formula; space group; case; theory; result; experiment
YInV2O8(100) surface; I-4m2, #119; 7.0 Å film; r²SCAN; surface formation energy 0.60 J/m2; -
P4N6O; Pnnm, #58; -; r²SCAN; cell volume per atom 13.0 Å³ per atom; -
Cs4BeP2(11-20) surface; R-3m, #166; 12.0 Å film; GGA-PBEsol; EA 1.55 eV; -
fcc cobalt metal(111) surface; -; 6.0 Å film; TM; work function 5.19 eV; Co (fcc, Fm-3m): work function 5 eV